ωB97M-V//ωB97X-D3(BJ) gives the gas-phase dissociative ionization e⁻ + InMeCl → InCl + CH3⁺ + 2 e⁻ (remark: not checked against measurements) a thermochemical onset at 0 K of 10.34 eV.
detailed balance with unit sticking on optB88-vdW//rev-vdW-DF2 predicts that Al(CH3CH(CH2)CH3)2Cl on Al/Sc-terminated Al3Sc(111) (remark: the same calculation in rev-vdW-DF2 missed its lab check on binding energies) has a base-10 logarithm of the desorption rate constant in s⁻¹ at 200 °C of -2.0, a base-10 logarithm of the desorption rate constant in s⁻¹ at 300 °C of 1.6 and a base-10 logarithm of the desorption rate constant in s⁻¹ at 400 °C of 4.1.
DD-PBE0 on HSE06 geometries gives a hydrogen interstitial defect complexed with an indium vacancy defect in bixbyite diindium trioxide (charge -1, spin 1/2, on the In site with 6 O at a mean 2.19 Å, about C1 symmetry, nucleus: In with 6 O at 2.13 to 2.25 Å, 2.25 Å from the atom with the most spin) (remark: this charge is never the stable one) a NQCC of ¹¹⁵In of 166 MHz and a net spin within the atom's Voronoi cell of -0.006 electrons.
HSE06 predicts that an O atom (bonded to 2 Si at 1.63 Å with an angle of 130°; 3.1 Å from the defect's centre; 2.9 Å into the amorphous SiO2 from the interface) at a Si dangling bond (backed by three Si, a model of the Pb1 centre) with added NH2 (charge 0; 0.6 Å into the amorphous SiO2 from the interface) in a stack of SiO2 on Si(001) (remark: one small model of the interface) has an O IAO charge (ground state) of -0.93 e.
PBEsol ΔSCF on HSE06 geometries predicts that an N atom (bonded to 3 Si at 1.69 to 1.75 Å; 2.7 Å from the defect's centre; 6.5 Å into the amorphous Si3N4 from the interface) at an N vacancy (charge -2; spin moment 1 μB; 4.6 Å into the amorphous Si3N4 from the interface) in a stack of SiO2 with an underlying Si3N4 layer (remark: atoms' shifts narrowly missed their lab check; one small model of the interface; atoms move off their sites) has a N 1s binding-energy shift excluding final-state screening, vs. the same atom with no defect of -1.03 eV and a final-state term of ΔEB(N 1s) relative to the same atom in the defect-free model of 0.03 eV.
HISS gives a threefold-coordinated C atom with one dangling bond and three Si neighbours, near the interface between SiO2 and the polar (0001) and (000-1) faces of 4H-SiC (model no. 3) (1.0 Å into the 4H-SiC from interface 2, the C face, (000-1), of 4H-SiC against SiO2) (remark: one site in one model; one charge is only metastable; the same calculation in HSE06 failed its lab check) an ε(+1/0) − E_VBM, 4H-SiC of -0.08 eV.
r²SCAN with a full core hole predicts that an O atom (neighbours Zn at 1.98 Å (which has 4 O), In at 2.13 Å (6 O), Ga at 2.18 Å (5 O), In at 2.20 Å (6 O)) in melt-quenched amorphous InGaZnO4 (quench rate 3 K/ps) (defect-free, quenched sample 1, 1 eV broadening, energy scale calibrated to ZnO's measured peak) (remark: not checked against measurements; a learned potential made the glass) has a σ_peak (O K-edge absorption, 1st of 2 peaks) of 1.15 Mb and an absolute height of the 2nd of 2 peaks in the oxygen K-edge absorption spectrum of 0.89 Mb.
ωB97M-V//ωB97X-D3(BJ) predicts that the gas-phase dissociative electron attachment e⁻ + Ta(allyl)Cl4 → Ta(allyl)Cl3⁻ + Cl (remark: not checked against measurements) has a thermochemical onset at 0 K of 1.05 eV.
r²SCAN-D4/SMD//B3LYP-D4 with 12 explicit outer waters gives the aqueous equilibrium [In(C2O4)2(H2O)2]⁻ + C2O4²⁻ ⇌ [In(C2O4)3]³⁻ + 2 H2O (ligand, in any protonation state: oxalate) (remark: the same calculation in ωB97M-V/SMD missed its lab check; the method's mean absolute error on like measurements is 1.9 log units) a log10 K_assoc at T = 25 °C of 0.9.
r²SCAN+rVV10 gives a C atom (bonded to 2 H and C; one of 2 alike) of gaseous ethylene (C2H4) (isolated molecule) a carbon–hydrogen bond length of 1.08 Å and an interatomic distance between bonded C atoms of 1.32 Å.
r²SCAN + dilute-defect thermodynamics predicts that the Zr-Al compound ZrAl (Cmcm) (0.2 at.% excess Al) (remark: this method missed its lab check on diffusion in compounds; a lower path may exist) has an effective activation energy for divacancy-mediated diffusion along the a axis at 300 °C (formation + migration) of 5.50 eV.
r2SCAN predicts that the interstitial-interstitial B–C complex in Cu (copper) (Fm-3m) (108-site supercell, 1.56 Å apart, sharing 2 host neighbours, B beside 6 Cu, C beside 6 Cu) has a relaxation volume difference ΔΩ_rel (pair minus sum of isolated defects) of -0.3 Å³, a greatest distance moved by a host atom of 0.54 Å, a Bader charge on B of 0.38 e, a d_min(B-Cu) of 1.97 Å, a Bader charge on C of -1.43 e and a d_min(C-Cu) of 1.96 Å.
PBEsol on r²SCAN geometries gives Ti on Hf's site (2.6 Å into the amorphous HfO2 from the electrode's outer plane; nearest its centre are Ti at 0.0 Å, O at 1.8 Å and O at 2.0 Å) in a stack of TiN(001)/a-HfO2/TiN(001) stack with 5.2 extra O atoms per nm² (remark: atoms' shifts narrowly missed their lab check; one small model of the interface; the stack has a lower, rebuilt form) an initial-state O 1s XPS shift produced by the defect at a single atomic site 2.9 Å from its center of -0.14 eV, an initial-state O 1s XPS shift produced by the defect at a single atomic site 3.0 Å from its center of -0.02 eV, an initial-state Hf 4f BE shift due to the defect for the atom with the lower of 2 distinct values 3.2 Å from its center of 0.06 eV, a defect-induced Hf 4f XPS binding energy shift in the initial-state approximation for the one atom of the higher-valued of 2 types located 3.2 Å from the center of the defect of 0.23 eV, an initial-state Ti 2p XPS shift produced by the defect at a single atomic site 3.2 Å from its center of -0.01 eV and an initial-state Ti 2p XPS shift produced by the defect at a single atomic site 3.3 Å from its center of 0.01 eV.
r²SCAN+rVV10 predicts that tetragonal (P42/nmc) Hf0.5Zr0.5O2 with Sn on 6.25% of the cation sites (stress-free, one quasi-random Hf15Zr15Sn2O64 cell) has an effective number of nearest neighbors of O of 3.2 and a mean bond length at O sites of 2.137 Å.
ωB97X-D3(BJ) gives gaseous Te(SiH3) (name: (silyl)tellurium) an energy of zero-point vibrations of 0.672 eV, an ω_min (harmonic) of 361 cm⁻¹ and an ω_max (harmonic) of 2263 cm⁻¹.
harmonic transition-state theory on optB88-vdW//rev-vdW-DF2 predicts that the surface reaction CCHCHCHC* + O* ⟶ CCHCCHC* + OH* on the Ru(0001) slab (remark: the same calculation in rev-vdW-DF2 missed its lab check on barriers; the barrier may be too low, as DFT didn't follow the whole path) has a log₁₀(k1/s⁻¹), forward step, per site with θ = 1 for each adsorbed reactant, T = 200 °C of -12.7, a log₁₀(k1/s⁻¹), forward step, per site with θ = 1 for each adsorbed reactant, T = 300 °C of -8.1, a log₁₀(k1/s⁻¹), forward step, per site with θ = 1 for each adsorbed reactant, T = 400 °C of -5.0 and a log10 kb (s⁻¹ per site, unit coverages) at 300 °C of 2.9.
rev-vdW-DF2//r²SCAN+rVV10 gives the removal of one surface atom as MoCl4(g) on Cl/Mo(100) with 20.2 Cl atoms nm⁻² adsorbed on the originally clean surface (0.79 nm² cell) (remark: not checked against measurements; a rebuilt layer, which a real surface needn't reach; an upper bound; its electronic state is in doubt; r2SCAN+rVV10's magnetism here may be an artefact) a lowest removal energy found among the sites, with any ligands supplied by the surface of 1.44 eV.
rev-vdW-DF2//r²SCAN+rVV10 predicts that the reaction [C5H7O2]* + Mo(C6H6)2 → [C5H7O2]Mo(C6H6)* + C6H6 at a full inhibitor layer of acetylacetone (enol) (bound by Hacac → C5H7O2* + ½ H2; 3.4 per nm²) on pristine (100) surface of TiN (1.78 nm² cell) (remark: not checked against measurements; a higher saddle may lie on the way; a spectator ligand has slipped on or left its metal; an unconfirmed saddle; its electronic state is in doubt) has an Ea from the adsorbed state of 4.13 eV.
ωB97M-V/C-PCM//B3LYP-D4 predicts that the Si(OH)3-NH2 + H2O reaction in aqueous solution (Si–N cleavage, silicon nitride cluster model) (6 further explicit waters, in pure water, associative path) (remark: this method missed its lab check) has a ΔG of the product complex vs. separated reactants (25 °C) of -33.9 kJ/mol.
HSE06 on r²SCAN geometries predicts that an O atom (bonded to 2 Ga and 1 Zn; 2.91 Å from the defect) at an O vacancy holding one H (charge -1; as H on metal; the missing O was bonded to 2 Ga and 2 Zn; nearest metals Ga at 1.4 Å, Ga at 1.7 Å, Ga at 2.1 Å, Ga at 3.0 Å and Ga at 3.6 Å) in a-Ga-Zn-O (cation ratio Ga:Zn = 5:1) (remark: such values missed their lab check; a learned potential made the glass; metals trap two of the electrons, and in HSE06 such forms are almost never as stable as charge +1) has a ¹⁷O quadrupolar coupling constant C_Q of 4.27 MHz.
r2SCAN gives a Ga atom (bonded to 5 O; 3.18 Å from the defect) at an O vacancy holding one H (charge -1; as H on metal; the missing O was bonded to 1 Ga and 3 Zn; nearest metals Ga at 1.6 Å, Zn at 1.6 Å, Ga at 2.0 Å, Ga at 3.2 Å and Ga at 3.3 Å) in a-InGaZnO (In:Ga:Zn = 1:3:2) (remark: not checked against measurements; a learned potential made the glass; it may ionize in a larger cell; metals trap two of the electrons, and in HSE06 such forms are almost never as stable as charge +1; without the cell's charged background, about 0.2 eV higher per unit of positive charge; with the core hole its sign may differ) an initial-state Ga 1s core-level binding energy shift relative to the Ga average in the defect-free film of -0.17 eV and a ΔEB(Ga 1s, initial state) with respect to the same site in the defect-free cell of -0.14 eV.
PBEsol predicts that Si on C's site in rock-salt TiC (Fm-3m) (remark: not checked against measurements) has a triply degenerate eigenvalue of the elastic dipole tensor (> 0 for dilatation of the crystal) of 17.7 eV.
B2GP-PLYP-D3(BJ)//ωB97X-D3(BJ) predicts that the gas-phase dissociative electron attachment e⁻ + GaHMe → GaMe + H⁻ (remark: not checked against measurements) has a thermochemical onset at 0 K of 1.03 eV.
ωB97X-D3(BJ) gives gaseous MoO2(NEt2)⁺ (singlet, cation of: (diethylamido)dioxomolybdenum) a charge on the Mo atom from Hirshfeld population analysis (HPA) of 1.14 e, a lowest Hirshfeld partial charge on any O atom of -0.28 e, a highest q_Hirshfeld among the O atoms of -0.25 e and a stockholder (Hirshfeld) charge of the diethylamido ligand of 0.39 e.